Calculated properties

## the intermediate in the aqueous cleavage of the In-N bond of In(OH)2(H2O)-NHIn(OH)2(H2O) (a cluster model of InN) by H2O2 (keeping its O-O bond), 3 further explicit waters, etchant at 1 mol/L, a path on which the metal first binds the new group; at this point: with the bond whole and a new group other than water on the metal
B3LYP-D4/C-PCM results
In-N distance (bond to the leaving group): 2.178 Å

## transition state in the aqueous cleavage of the In-N bond of In(OH)2(H2O)-NH2 (a cluster model of InN) by water, 3 further explicit waters, in pure water, hydrolysis; at this point: In-N breaks
B3LYP-D4/C-PCM results
In-N distance (bond to the leaving group): 2.981 Å
magnitude of the imaginary frequency: 166 cm-1